First-principles data

Bi3InS6 (P21/m, No. 11) by rev-vdW-DF2 → formation energy -0.43 eV atom⁻¹
Zr2ZnAs (Amm2, No. 38) by DFT (r2SCAN) → formation energy -0.84 eV atom⁻¹
Zr2AlN MAX phase by r2SCAN+rVV10 → formation energy -1.24 eV atom⁻¹
lanthanum dioxycarbonate (Ama2, No. 40) by DFT (r2SCAN) → formation energy -3.03 eV atom⁻¹
ordered Sr0.5Ca0.5O2 (C2, No. 5) by r2SCAN+rVV10 → formation energy -2.17 eV atom⁻¹
BaYCuTe3 (Cmcm, No. 63) by hybrid DFT (HSE06) → formation energy -1.50 eV atom⁻¹
PdAu2Zn (I4/mmm, No. 139) by DFT (r2SCAN) → formation energy -0.26 eV atom⁻¹
HfTi2NbO (P4/mmm, No. 123), spin-unpolarized by DFT (r2SCAN) → formation energy -1.12 eV atom⁻¹
yttrium chromate(V) (I41/a, No. 88) by DFT (r2SCAN) → formation energy -2.83 eV atom⁻¹
alpha-VIr by DFT (r2SCAN) → formation energy -0.61 eV atom⁻¹
ZrOSe (P213) by hybrid DFT (HSE06) → formation energy -2.54 eV atom⁻¹
Ca2AgSi3 (Fmmm, No. 69) by DFT (r2SCAN) → formation energy -0.52 eV atom⁻¹
NbWO5 (C2/c) by HSEsol → formation energy -2.37 eV atom⁻¹
CaLa8Ir4 (I4/m) by DFT (r2SCAN) → formation energy -0.53 eV atom⁻¹
LiRh2As (Fm-3m, No. 225) by DFT (r2SCAN) → formation energy -0.57 eV atom⁻¹
ordered GeTe0.5Se0.5 (R-3m, No. 166) by DFT (r2SCAN) → formation energy -0.06 eV atom⁻¹
MoBe4Cd3Sn8P16 (I-4, No. 82) by DFT (r2SCAN) → formation energy -0.14 eV atom⁻¹
Er2Ni3Si5 (Ibam, No. 72) by DFT (r2SCAN) → formation energy -0.81 eV atom⁻¹
Cu2In2TeS3 (C2) by DFT (r2SCAN) → formation energy -0.54 eV atom⁻¹
K4Sn3Se8 (Ccce, No. 68) by r2SCAN+rVV10 → formation energy -0.94 eV atom⁻¹
cubic antiperovskite Sr3BiN by r2SCAN+rVV10 → formation energy -1.11 eV atom⁻¹
PtAuGa2 (P-3m1, No. 164) by DFT (r2SCAN) → formation energy -0.45 eV atom⁻¹
La3Ga8 (Immm, No. 71) by DFT (r2SCAN) → formation energy -0.73 eV atom⁻¹
Ta5Pt (C2/m, No. 12) by DFT (r2SCAN) → formation energy -0.30 eV atom⁻¹